## the reaction Ru(Me-amd)2(CO)2* → Ru(Me-amd)2(CO)* + CO* on Al-terminated RuAl(100) precovered with 14.9 Al per nm², 1.61 nm² cell, Me-amd: N,N'-dimethylacetamidinate
harmonic transition-state theory on RPBE//rev-vdW-DF2 results
remark: the surface itself rearranges; the saddle has no imaginary mode on a rigid slab; the layer is metastable; an earlier saddle may be higher; may be too fast, as any rise to the separated fragments isn't counted; the reactant is unbound in this method, so this means little
log10 k_fwd (s⁻¹) at 200 °C: -8.7
log10 k_fwd (s⁻¹) at 300 °C: -5.2
log10 k_fwd (s⁻¹) at 400 °C: -2.7

## dissociation of adsorbed H2O2 into adsorbed OOH and H on Ir(111) at an EtCp precoverage of 1.9 nm⁻², 1.61 nm² surface supercell
harmonic transition-state theory on RPBE//rev-vdW-DF2 results
remark: the reactant is unbound in this method, so this means little
log10 k_fwd (s⁻¹) at 200 °C: 9.0
log10 k_fwd (s⁻¹) at 300 °C: 9.6
log10 k_fwd (s⁻¹) at 400 °C: 10.1

## the reaction MoH2(EtCp)2* + O* → MoH2(EtCp)* + cyclo[C(CH2CH3)(O)CHCHCHCH]* on Mo(110) precovered with 9.1 O per nm², 1.75 nm² cell
harmonic transition-state theory on RPBE//rev-vdW-DF2 results
remark: an adsorbate's ring lies on the surface, and has nearly left its metal; the barrier may be too low, as DFT didn't follow the whole path; DFT didn't follow the whole path; may be too fast, as any rise to the separated fragments isn't counted
log10 of the forward rate constant in s⁻¹ at 200 °C, per site at unit coverages: -10.0
log10 of the forward rate constant in s⁻¹ at 300 °C, per site at unit coverages: -6.2
log10 of the forward rate constant in s⁻¹ at 400 °C, per site at unit coverages: -3.5

## chlorine-assisted activation HI* + Cl* → HCl* + I* on Ru(0001) precovered with 5.9 Cl per nm², 1.02 nm² surface supercell
harmonic transition-state theory on r2SCAN+rVV10//rev-vdW-DF2 results
remark: the same calculation in rev-vdW-DF2 missed its lab check on clean surfaces' barriers; the barrier may be too low, as DFT didn't follow the whole path; DFT didn't follow the whole path
log10 of the forward rate constant in s⁻¹ at 200 °C, per site at unit coverages: 5.5
log10 of the forward rate constant in s⁻¹ at 300 °C, per site at unit coverages: 6.7
log10 of the forward rate constant in s⁻¹ at 400 °C, per site at unit coverages: 7.5
log10 of the backward rate constant in site⁻¹ s⁻¹ at 300 °C and unit coverages: 2.4

## reaction Co(Me-amd)2* → Co(Me-amd)* + Me-amd* on Si-terminated CoSi2(111) precovered with 5.4 CH3 per nm², 1.49 nm² cell, Me-amd: N,N'-dimethylacetamidinate
harmonic transition-state theory on r2SCAN+rVV10//rev-vdW-DF2 results
remark: the same calculation in rev-vdW-DF2 missed its lab check on clean surfaces' barriers; the surface itself rearranges; an adsorbed state may be short-lived; the barrier may be far too high, as the path may not begin at the reactant's lowest pose; the barrier may be far too high, as the top wasn't joined to the reactant; no saddle, as the path falls straight to the products; may be too fast, as any rise to the separated fragments isn't counted; may be bound too weakly, as this method favours another spin
log10 k_fwd (s⁻¹) at 200 °C: 8.6
log10 k_fwd (s⁻¹) at 300 °C: 9.4
log10 k_fwd (s⁻¹) at 400 °C: 9.9

## N2H4(ads) → NH2NH(ads) + H(ads) on MeCp-covered Rh(211) (1.7 MeCp/nm²), 1.78 nm² surface supercell
harmonic transition-state theory on r2SCAN+rVV10//rev-vdW-DF2 results
remark: the same calculation in rev-vdW-DF2 missed its lab check on clean surfaces' barriers; the layer has a lower arrangement that the search missed; the slab's lower magnetic state isn't used
log10 k_fwd (s⁻¹) at 200 °C: 7.8
log10 k_fwd (s⁻¹) at 300 °C: 8.8
log10 k_fwd (s⁻¹) at 400 °C: 9.5
log10 of the backward rate constant in site⁻¹ s⁻¹ at 300 °C and unit coverages: 2.7